crystal	space group	functional	avg. NN distance at the P site (3 neighbors) [Å]
ordered Ge$_{1.5}$Si$_{1.5}$P$_4$	C2	DFT-PBEsol	2.310
ordered Si$_{2.5}$Ge$_{0.5}$P$_4$	Pm	DFT-PBE	2.283